First-principles data

Calculations on Au in an interstitial position in cubic aluminum arsenide with r2SCAN (remark: this charge state isn't settled) yield a distance from the Au atom to its nearest neighbour, Al (charge +1) of 2.50 Å, a distance from the Au atom to its nearest neighbour, Al (charge 0) of 2.47 Å and a distance from the Au atom to its nearest neighbour, Al (charge -1) of 2.47 Å.